[r²SCAN] SrNbNO₂ (space group P4mm, No. 99), La_Sr center, 1 out of 8: lattice constant a = 3.955 Å, lattice constant c = 4.439 Å, mean distance from the doped site to its 8 nearest neighbours = 2.654 Å, change in volume per atom = -1.101 %
[r²SCAN] NaAg₂AlF₆ (space group R3̄, No. 148), neutral Hᵢ center, 30 atoms per supercell: net spin moment of the cell = 1 μB, largest spin moment on one atom = 0.239 μB
[MS0] SrPt₂Si (space group P6₂22, No. 180), (112̄0) slab, 4.1 Å thick film (remark: doubtful: it includes the strain energy of another functional's geometry): surface energy = 1.2 J/m2
[HSE06] RbK₂NbO₄ (space group I4̄2m, No. 121), (100) slab, 5.9 Å thick film: calculated band gap = 4.4 eV
[PET-OMat-S (machine-learned potential)] SrRh₂P₂ (space group I4/mmm, No. 139), S_P center, 1 out of 10: substitution energy = 0.2 eV
[r²SCAN] Na₂LiTlCl₆ (space group R3, No. 146), Pb_Na center (site 1 of 2), 1 out of 6: substitution energy = 1.6 eV
[PBEsol] pyrochlore Gd₂Ir₂O₇, neutral V_Ir center, 44 atoms per supercell: mean outward shift of the defect site's first shell of neighbours = 0.233 Å, largest shift of a host atom = 0.283 Å
[r²SCAN] Ga2Al3O8 (space group C2/m), (100) surface, 13.5 Å film: work function = 7.1 eV